With PBEsol, we obtain for Ag2CdSe4 (I41/a) (at 6 GPa) (remark: doubtful: the gap is so narrow that the bands may be crossed or inverted) a calculated smallest direct gap of 0.307 eV.
Calculations on RaSnF6 (R-3) with SOGGA11-X yield a calculated smallest direct gap of 10.02 eV.